First-principles data

Compound & System & Functional & Remark & Theoretical band gap change of the undoped host at the same electron concentration in a jellium background [eV] & Increase in the absorption threshold energy on adding the same number of electrons to the undoped host in jellium [eV] & m*_e,opt of the undoped host at matched carrier density with jellium compensation [mₑ] & Bare plasma energy of the jellium-doped host at the same electron density [eV] \\
\hline
W-doped InGaZnO₄ (R3m, 4% of Zn sites, 4.9×10²⁰ cm⁻³) & layered host with Ga and Zn in separate planes, neutral periodic dopants, undoped r2SCAN lattice kept, Wyckoff site symmetry 3m, no SOC & TASK on r2SCAN geometries & the same calculation in HSE06 missed its lab check & -0.027 & 1.041 & 0.417 & 1.80 \\